B1 InP by DFT-LDA => bulk modulus 89 GPa; vs lab value: bulk modulus 130 GPa (6-coordinate, high-pressure phase)
BaCdInPt<sub>2</sub> [F222, orthorhombic] by HSEsol => bulk modulus 87 GPa
As<sub>2</sub>BaO<sub>8</sub>Zr [P-3m1, trigonal] by DFT (PBEsol) => bulk modulus 62 GPa
Pd<sub>2</sub>Sc<sub>3</sub>Zn<sub>3</sub> [P-62m, hexagonal] by DFT (PBEsol) => bulk modulus 95 GPa
MoTa<sub>4</sub>W [Amm2, orthorhombic] by DFT (PBEsol) => bulk modulus 235 GPa
Y6ZnHg3In2 [I4mm] by DFT (PBEsol) => bulk modulus 70 GPa
Hg<sub>3</sub>S<sub>3</sub>TeZn [Pmn2<sub>1</sub>, orthorhombic] by Stillinger-Weber (force field) => bulk modulus 66 GPa
BaBiSe<sub>3</sub> [Imma, orthorhombic] by hybrid DFT (HSE06) => bulk modulus 44 GPa
Al<sub>2</sub>C<sub>4</sub>Mo<sub>3</sub>Nb<sub>3</sub> [P3m1, trigonal] by PET-MAD-S 1.6 (machine-learned potential) => bulk modulus 192 GPa
MgPbSnTe<sub>3</sub> [Imm2, orthorhombic] by DFT (PBEsol) => bulk modulus 47 GPa
CrCuSe<sub>4</sub> [P2/m, monoclinic] by MACE-MPA-0 (machine-learned potential) => bulk modulus 37 GPa
SrBrCl [F-43m] by DFT (PBEsol) => bulk modulus 34 GPa
GaHf<sub>3</sub> [Pm-3n, cubic] by DFT (r2SCAN) => bulk modulus 118 GPa
AuLaNaSb [F-43m, cubic] by PET-OMat-S (machine-learned potential) => bulk modulus 46 GPa
TiRhCuGa [F-43m] by DFT (PBEsol) => bulk modulus 182 GPa
AgCd<sub>2</sub>GaO<sub>4</sub> [I-42m, tetragonal] by MACE-MPA-0 (machine-learned potential) => bulk modulus 87 GPa
CNO<sub>2</sub>Sc<sub>4</sub> [I4/mmm, tetragonal] by DFT (PBEsol) => bulk modulus 196 GPa
GeSiSn<sub>2</sub> [I2<sub>1</sub>2<sub>1</sub>2<sub>1</sub>, orthorhombic] by PET-OMAD-S (machine-learned potential) => bulk modulus 54 GPa
Cd2ZnSeTeS [Cc] by DFT (PBEsol) => bulk modulus 54 GPa
COTi<sub>2</sub> [R3m, rhombohedral] by DFT (PBEsol) => bulk modulus 241 GPa
GaLaTe<sub>2</sub> [Pmc2<sub>1</sub>, orthorhombic] by PET-OMat-S (machine-learned potential) => bulk modulus 46 GPa
BeCd<sub>3</sub>Se<sub>2</sub>Te<sub>2</sub> [Cmm2, orthorhombic] by MACE-MPA-0+D3(BJ) (machine-learned potential) => bulk modulus 49 GPa
InAsS4 [I-4] by DFT (PBEsol) => bulk modulus 18 GPa
BaCuGaSi<sub>2</sub> [I-4m2, tetragonal] by hybrid DFT (HSE06) => bulk modulus 71 GPa